First-principles data

Calculations on a gallium vacancy near the interface of Si3N4 with the two polar faces of Al0.25Ga0.75N (interface 1 (Si3N4 against metal-polar (0001) Al0.25Ga0.75N), 0.7 Å into Al0.25Ga0.75N, bonded to 4 N) with HISS (remark: one site in one model; a metastable level in HSE06; includes a wider rearrangement of the stack; not converged with the cell's size; the same calculation in HSE06 missed its lab check) yield an E_t − E_v (+3/+2), Al0.25Ga0.75N of 1.50 eV.